First-principles data

Crystal  Space group  Functional  Result
Mn6ScGe4Sb2  P6/mmm  r2SCAN  mass density 7.21 g/cm^3; E_compound − E_competing phases 157 meV per atom; cohesive energy 3.56 eV/atom; total density of states (TDOS) at EF 0.58 per eV per atom
AgCs6SbTe  P-6  HSE06  calculated minimum direct band gap 1.01 eV
BiAcPo  I4/mmm  r²SCAN+rVV10  E_compound − E_competing phases -82 meV per atom; total density of states (TDOS) at EF 0.23 per eV per atom
Sr-Hg compound SrHg3  P63/mmc  PBE  mass density 10.12 g/cm^3; E_compound − E_competing phases -35 meV per atom; cohesive energy 0.96 eV/atom; total density of states (TDOS) at EF 0.58 per eV per atom